Computed values

monoclinic HfO2 [#14], Ta_Hf–Y_Hf complex, charge -1, spin 1/2, about C1 symmetry, nucleus: O with 1 Hf at 2.00 Å, 1 Ta at 2.02 Å and 1 Y at 2.28 Å, 2.02 Å from the atom with the most spin
functional: PBEsol on HSE06 geometries
isotropic ¹⁷O hyperfine constant A_iso: 4.91 MHz
axial component of the ¹⁷O hyperfine tensor, (A∥ − A_iso)/2: -2.92 MHz
quadrupolar coupling constant χ of oxygen-17: -1.65 MHz
N↑ − N↓ in the atom's Voronoi cell: 0.038 electrons

α-Al2O3 [R-3c], C on Al's site next to Si on Al's site, charge +1, spin 1/2, about C3 symmetry, nucleus: O with 1 C at 1.39 Å and 3 Al at 1.97 to 2.17 Å, 1.39 Å from the atom with the most spin, mean of 3 alike
functional: PBEsol on HSE06 geometries
isotropic ¹⁷O hyperfine constant A_iso: -11.3 MHz
axial component of the ¹⁷O hyperfine tensor, (A∥ − A_iso)/2: -13.4 MHz
quadrupolar coupling constant χ of oxygen-17: -8.48 MHz
N↑ − N↓ in the atom's Voronoi cell: 0.073 electrons